Crystal; Space group; Functional; Remark; Magnetization M [Bohr magnetons per atom]
LaRh₂Si₂; I4/mmm; GGA-PBE; -; 0.00
NaOsO₃; Pnma; r²SCAN; -; 0.00
CsCr₂F₆; Imma; r2SCAN+U+rVV10; the magnetic order is undecided; 0.78
Cs3K2V3F11; C2/m; r2SCAN+U; -; 0.00
CrPt₃Ge; P4/nmm; GGA-PBE; -; 0.00
RbBiO₃; R3̄; r²SCAN; -; 0.00
Ba₃Sn₅; Cmcm; r²SCAN; -; 0.00
YOs2Si2; I4/mmm; r2SCAN+rVV10; -; 0.00
MnBe; Pm3̄m; GGA-PBE; -; 1.23
La2Mg3N4; P-3m1; r²SCAN; -; 0.00
Fe₃Rh₃Si₂; P4̄m2; r²SCAN; -; 1.32
MoO(OH)3; P1; r2SCAN+U+rVV10; -; 0.12
URe₂SiC; Cmcm; r²SCAN; -; 0.00
Mn₄RuPt₃; I4/mmm; GGA-PBE; -; 0.00
Si₂H₆ClF; P2₁; r2SCAN+D4; -; 0.00
SiH3Br; Cmc21; PBE+D3; -; 0.00